First-principles data

Hg2Zn5Se2Te5 [P1], Ga(Hg) (next to 4 Te), 1 in 4 by rMS-RPBEl -> calculated largest energy gap near the Fermi level 0.414 eV, calculated energy separation between the highest filled and lowest empty states 0.000 eV
RbZnP (11-20) surface [P63/mmc], 10.1 Å film by DFT-r2SCAN -> specific surface energy 0.47 J/m2